Simulation summary

## In₂GaScO₆ in R3
SevenNet-l3i5 (machine-learned potential) results
VRH shear modulus G: 65.47 GPa
modulus of elasticity (Hill average): 173.5 GPa
C11: 278.9 GPa
C12: 142.7 GPa
C13: 108.4 GPa
C33: 226.0 GPa

## zinc blende ZnO
rigid-ion Morse (force field) results
VRH shear modulus G: 37.99 GPa
modulus of elasticity (Hill average): 105.2 GPa
C11: 171.8 GPa
C12: 141.4 GPa
C44: 68.88 GPa
experimental value: ZnO (P63mc): shear modulus 45.6 GPa (polycrystal, 298 K, density 5700 kg/m3, read from graph), Young's modulus 123.5 GPa (polycrystal, 298 K)

## TiWO₄ in Cmmm
PET-MAD-S 1.6 (machine-learned potential) results
VRH shear modulus G: 89.27 GPa
modulus of elasticity (Hill average): 238.4 GPa

## Pt₃AlLa₂ in R3̄m
PET-OMat-S (machine-learned potential) results
VRH shear modulus G: 32.54 GPa
modulus of elasticity (Hill average): 89.41 GPa
maximum zone-centre vibrational frequency of the computational cell: 269.4 cm^-1
mixing energy relative to LaAl₂ and LaPt₂ in the Fd3̄m structure: -135.1 meV/atom

## D024 Pd₃Th
MACE-MPA-0 (machine-learned potential) results
VRH shear modulus G: 51.13 GPa
modulus of elasticity (Hill average): 137.4 GPa
C11: 220.2 GPa
C12: 114.7 GPa
C13: 110.8 GPa
C33: 204.3 GPa

## Nb6AlIn in Pm-3
MACE-MPA-0 (machine-learned potential) results
VRH shear modulus G: 64.35 GPa
modulus of elasticity (Hill average): 164.2 GPa
maximum zone-centre vibrational frequency of the computational cell: 166.9 cm^-1
Poisson's ratio (Voigt–Reuss–Hill average): 0.276
polycrystalline longitudinal sound velocity: 5.119 km s⁻¹
v_t (polycrystal): 2.849 km s⁻¹

## BiYNa in I4/mmm
SevenNet-0 (machine-learned potential) results
VRH shear modulus G: 4.31 GPa
modulus of elasticity (Hill average): 12.06 GPa
C11: 22.27 GPa
C12: 20.14 GPa
C13: 15.88 GPa
C33: 35.40 GPa

## Li4AgCuSb2 in R3m
SevenNet-l3i5 (machine-learned potential) results
VRH shear modulus G: 12.62 GPa
modulus of elasticity (Hill average): 34.83 GPa
C11: 75.77 GPa
C12: 40.17 GPa
C13: 30.76 GPa
C33: 81.00 GPa

## PbRb₄Cl₆ in R3̄c
PET-MAD-S 1.6+D3(BJ) (machine-learned potential) results
VRH shear modulus G: 9.05 GPa
modulus of elasticity (Hill average): 23.12 GPa
C11: 25.84 GPa
C12: 12.56 GPa
C13: 11.62 GPa
C33: 33.71 GPa

## Cu₃Co₂ in R3̄m
MACE-MPA-0 (machine-learned potential) results
VRH shear modulus G: 70.04 GPa
modulus of elasticity (Hill average): 183.0 GPa
C11: 291.7 GPa
C12: 127.6 GPa
C13: 76.99 GPa
C33: 275.8 GPa

## Sn₄PdFe in I422
SevenNet-0 (machine-learned potential) results
VRH shear modulus G: 12.83 GPa
modulus of elasticity (Hill average): 36.27 GPa
C11: 87.85 GPa
C12: 64.27 GPa
C13: 56.50 GPa
C33: 100.7 GPa

## InBPSb in P3m1
PBEsol results
VRH shear modulus G: 47.43 GPa
modulus of elasticity (Hill average): 118.2 GPa
C11: 145.2 GPa
C12: 42.82 GPa
C13: 29.90 GPa